crystal	case	method	remark	principal ⁹¹Zr hyperfine value (smallest in size) [MHz]	principal ⁹¹Zr hyperfine value (middle in size) [MHz]	principal ⁹¹Zr hyperfine value (largest in size) [MHz]
m-zirconium dioxide	nitrogen substitutional on oxygen next to a nitrogen substitutional on oxygen, charge +2, spin 1, on the O site with 3 Zr at a mean 2.09 Å and the O site with 3 Zr at a mean 2.09 Å, about C1 symmetry, nucleus: Zr with 6 O at 2.08 to 2.26 Å and 1 N at 2.29 Å, 3.04 Å from the atom with the most spin	HSE06	the ground state is unsure; the isotropic part is numerically unsure by about 3 MHz; the isotropic part lacks core polarization	-19.0	-19.4	-29.0